Simulation summary

We ran scalar-relativistic r2SCAN on the nickel–xenon neutral-atom pair in isolation (lowest electronic state found, the interaction energy over the bare nuclei's repulsion) (remark: not checked against measurements) and found that its screening function (0.7 Å apart) is 0.0226, its screening function (0.8 Å apart) is 0.0157, its screening function (0.9 Å apart) is 0.0107, its screening function (1 Å apart) is 0.00720, its screening function (1.1 Å apart) is 0.00491 and its screening function (1.2 Å apart) is 0.00337. We ran scalar-relativistic r2SCAN on the ruthenium–cadmium neutral-atom pair in isolation (lowest electronic state found, the interaction energy over the bare nuclei's repulsion) (remark: not checked against measurements) and found that its screening function (0.8 Å apart) is 0.0153, its screening function (0.9 Å apart) is 0.0104, its screening function (1 Å apart) is 0.00733, its screening function (1.1 Å apart) is 0.00525, its screening function (1.2 Å apart) is 0.00377 and its screening function (1.3 Å apart) is 0.00269. When an isolated pair of neutral Mo and Re atoms (lowest electronic state found, the interaction energy over the bare nuclei's repulsion) is calculated with scalar-relativistic r2SCAN (remark: not checked against measurements; lacks spin-orbit coupling, which matters here), the screening function (1.1 Å apart) is 0.00317, the screening function (1.2 Å apart) is 0.00204, the screening function (1.3 Å apart) is 0.00126, the screening function (1.4 Å apart) is 0.000737, the screening function (1.5 Å apart) is 0.000389 and the screening function (1.6 Å apart) is 0.000164. We ran scalar-relativistic r2SCAN on the krypton–rubidium neutral-atom pair in isolation (lowest electronic state found, the interaction energy over the bare nuclei's repulsion) (remark: not checked against measurements) and found that its screening function (0.3 Å apart) is 0.133, its screening function (0.35 Å apart) is 0.105, its screening function (0.4 Å apart) is 0.0831, its screening function (0.45 Å apart) is 0.0673, its screening function (0.5 Å apart) is 0.0559 and its screening function (0.6 Å apart) is 0.0364. We ran scalar-relativistic r2SCAN on an isolated pair of neutral Na and Ag atoms (lowest electronic state found, the interaction energy over the bare nuclei's repulsion) (remark: not checked against measurements) and found that its screening function (1.1 Å apart) is 0.00854, its screening function (1.2 Å apart) is 0.00591, its screening function (1.3 Å apart) is 0.00405, its screening function (1.4 Å apart) is 0.00275, its screening function (1.5 Å apart) is 0.00185 and its screening function (1.6 Å apart) is 0.00121. We ran scalar-relativistic r2SCAN on the carbon–selenium neutral-atom pair in isolation (lowest electronic state found, the interaction energy over the bare nuclei's repulsion) (remark: not checked against measurements) and found that its screening function (0.4 Å apart) is 0.115, its screening function (0.45 Å apart) is 0.0923, its screening function (0.5 Å apart) is 0.0750, its screening function (0.6 Å apart) is 0.0511, its screening function (0.7 Å apart) is 0.0362 and its screening function (0.8 Å apart) is 0.0257. We ran scalar-relativistic r2SCAN on the krypton–xenon neutral-atom pair in isolation (lowest electronic state found, the interaction energy over the bare nuclei's repulsion) (remark: this method missed its lab check on noble gases' repulsion below 80 eV) and found that its screening function (1.3 Å apart) is 0.00426, its screening function (1.4 Å apart) is 0.00333, its screening function (1.5 Å apart) is 0.00262, its screening function (1.6 Å apart) is 0.00210, its screening function (1.8 Å apart) is 0.00136 and its screening function (2 Å apart) is 0.000869. When the hydrogen–lithium neutral-atom pair in isolation (lowest electronic state found, the interaction energy over the bare nuclei's repulsion) is calculated with scalar-relativistic r2SCAN (remark: not checked against measurements), the screening function (0.6 Å apart) is 0.164, the screening function (0.7 Å apart) is 0.116, the screening function (0.8 Å apart) is 0.0731, the screening function (0.9 Å apart) is 0.0357, the screening function (1 Å apart) is 0.00415 and the screening function (1.1 Å apart) is -0.0219. When the carbon–zirconium neutral-atom pair in isolation (lowest electronic state found, the interaction energy over the bare nuclei's repulsion) is calculated with scalar-relativistic r2SCAN (remark: not checked against measurements), the screening function (0.125 Å apart) is 0.402, the screening function (0.15 Å apart) is 0.348, the screening function (0.2 Å apart) is 0.271, the screening function (0.25 Å apart) is 0.220, the screening function (0.3 Å apart) is 0.176 and the screening function (0.35 Å apart) is 0.141. When the fluorine–rhodium neutral-atom pair in isolation (lowest electronic state found, the interaction energy over the bare nuclei's repulsion) is calculated with scalar-relativistic r2SCAN (remark: not checked against measurements), the screening function (1.1 Å apart) is 0.00541, the screening function (1.2 Å apart) is 0.00317, the screening function (1.3 Å apart) is 0.00161, the screening function (1.4 Å apart) is 0.000531, the screening function (1.5 Å apart) is -0.000208 and the screening function (1.6 Å apart) is -0.000703. When the bromine–iodine neutral-atom pair in isolation (lowest electronic state found, the interaction energy over the bare nuclei's repulsion) is calculated with scalar-relativistic r2SCAN (remark: not checked against measurements), the screening function (0.7 Å apart) is 0.0243, the screening function (0.8 Å apart) is 0.0169, the screening function (0.9 Å apart) is 0.0119, the screening function (1 Å apart) is 0.00854, the screening function (1.1 Å apart) is 0.00628 and the screening function (1.2 Å apart) is 0.00464. When the silver–osmium neutral-atom pair in isolation (lowest electronic state found, the interaction energy over the bare nuclei's repulsion) is calculated with scalar-relativistic r2SCAN (remark: not checked against measurements), the screening function (0.9 Å apart) is 0.00740 and the screening function (1 Å apart) is 0.00502.